DFT results

## substitutional Al on the Hf site with a paired O vacancy at the 180° domain boundary on the (100) plane in polar Pca2₁ Hf0.5Zr0.5O2, tetragonal displacement pattern reversed, zero shift between polar layers, layered cation ordering alternating along the c axis, defect pair with q = +1 at (0, 0, 0) and (0.25, -0.25, 0.25) in nonpolar parent coordinates, O site of coordination number 3, areal pair density 1/(51 Å²) on the wall
PBEsol on r2SCAN+rVV10 geometries results
remark: not checked against measurements; the defect changes its form as the wall passes; uncorrected for its images' field, which can attract the wall
absolute value of the defect energy difference between the two domains: 0.012 eV

## substitutional lanthanum at the Hf site in the 180° polarization domain wall lying on (100) in Pca2_1 HfO2, no sign change of the tetragonal X_2⁻ mode, polar layers in register, net charge -1, defect at fractional position (0.5, 0, 0.5) of the nonpolar parent, wall area 51 Å² per defect
HSE06 on r2SCAN+rVV10 geometries results
remark: not checked against measurements; uncorrected for its images' field, which can attract the wall
absolute value of the defect energy difference between the two domains: 0.003 eV

## Y in place of Hf paired with a vacancy of O at the 180° domain wall on (010) in polar orthorhombic (Pca21) HfO2, with the tetragonal pattern reversed and the polar layers in register, which is locally Pbca, charge +1, defect at (0, 0, 0) and (-0.25, -0.25, 0.25) of the non-polar parent's cell, 3-fold O site, one defect per 53 Å² of wall
HSE06 on r2SCAN+rVV10 geometries results
remark: not checked against measurements; uncorrected for its images' field, which can attract the wall; the defect changes its form as the wall passes
absolute value of the defect energy difference between the two domains: 0.001 eV